{"formula": "YPtAg₂", "sg": "I4/mmm", "xc": "r²SCAN", "formation energy [eV/atom]": -0.60}
{"formula": "Ni₄Pt₄Cu", "sg": "I4/mmm", "xc": "SevenNet-l3i5 (machine-learned potential)", "formation energy [eV/atom]": -0.07}